Calculated properties

DFT-r2SCAN gives tetragonal SrMg₃Tl (space group P4/nmm) a density ρ of 4.41 g/cm^3, an energy relative to competing phases of 0 meV per atom, a cohesive energy of the solid of 2.04 eV atom⁻¹ and a N(E_F) of 0.28 per eV per atom.
DFT-r2SCAN gives KScS2 (space group R-3m) a high-frequency dielectric constant of 5.11, a lowest optical phonon frequency of 118 1/cm, a highest optical phonon frequency for q → 0 including the nonanalytic term of 375 1/cm, a highest principal index of refraction of 2.37 and a max. principal BEC of Sc of 4.36 e.
isotropic Eliashberg theory in PBEsol predicts that MgZn2-type KPb₂ has a superconducting critical temperature T_c from the isotropic Eliashberg equations of 1.1 K.
DFT-r2SCAN gives ZrRuSn (space group P-62m) an E_f of -0.59 eV atom⁻¹.
DFT-r2SCAN predicts that cubic CaN₈ (space group Im3̄m) has a volume per atom of 19.2 A^3/atom.
DFT-HSE06 gives BaSn(BO3)F (space group Pm) a calculated band gap E_g of 2.78 eV.
DFT-HSE06 predicts that hexagonal KYO₂ (space group P6₃/mmc) has a calculated band gap E_g of 5.76 eV.
r²SCAN+rVV10 gives trigonal Sc₂HfHg₃C₂ (space group P3̄m1) a net spin moment of 0.00 μB per atom.
DFT-r2SCAN predicts that rhombohedral Th₆Pd₅Ag₃ (space group R3) has a volume per atom of 23.7 A^3/atom.
DFT-r2SCAN predicts that trigonal ScTa₂C₃ (space group P3̄m1) has an E_f of -0.81 eV atom⁻¹.
DFT-HSE06 predicts that Sn3I8Cl12 (space group C2) has a calculated smallest direct gap of 2.17 eV.
DFT-HSE06 predicts that Na2TlAlS4 (space group I-4) has a calculated band gap E_g of 3.05 eV.
DFT-r2SCAN predicts that rhombohedral calcium hexafluorotitanate (space group R3̄) has a calculated band gap E_g of 5.46 eV.
r²SCAN, averaged at 300 K gives hexagonal YGaO3 (space group P63cm) a mean hole effective mass m_h* of 3.84 m0.
r²SCAN+rVV10 predicts that MgHgCr2O8 (space group C2/m) has a volume per atom of 13.2 A^3/atom.
DFT-r2SCAN gives hexagonal RbNbS₂ (space group P6₃/mmc) a total (electronic + ionic) dielectric constant of 12.1.
a learned potential, on a structure that the potential relaxed and DFT didn't predicts that tetragonal SrPd₂Zn₂ (space group I4/mmm) has a volume after relaxation with a machine-learning interatomic potential instead of DFT of 19.71 A^3/atom, a formation energy from a machine-learning potential on its own relaxed structure without DFT relaxation of -0.547 eV atom⁻¹ and a machine-learned force field energy above the hull of competing phases (MLFF-optimised geometry, not optimised by DFT) of 60 meV per atom.
DFT-HSE06 predicts that Ge2SiH (space group P1) has a calculated band gap E_g of 1.09 eV.
a calculation of effective masses (r²SCAN on HSE06+D3's structure, without spin-orbit coupling) predicts that Tl2O (space group R-3m) has a m_h* along the lightest direction of 0.20 m0, a highest hole effective mass in any crystal direction of 0.92 m0, a splitting between the top two valence bands at the VBM of 1.57 eV, a smallest vertical gap to the next band up among states near the conduction band edge of 0.16 eV and a minimum VB1–VB2 splitting over states near the VBM of 1.04 eV.
r²SCAN+rVV10 gives Pa2CS3 (space group Pccm) an E_f of -1.50 eV atom⁻¹.
r²SCAN+rVV10 predicts that tetragonal Na₂InAlS₄ (space group I4̄) has a net spin moment of 0.00 μB per atom.
DFT-r2SCAN predicts that BaMg3Rh2 (space group P4/nmm) has an E_f of -0.32 eV atom⁻¹.
r²SCAN+rVV10 gives orthorhombic Au₆Cd₇F₂ (space group Immm) a net spin moment of 0.00 μB per atom.
r²SCAN+rVV10 predicts that tetragonal Y₇Mg₃Ru₄Cl₂ (space group P4mm) has a free-carrier plasma frequency along the direction where it is highest of 3.26 eV and a difference between the maximum and minimum plasma frequencies of 2.86 eV.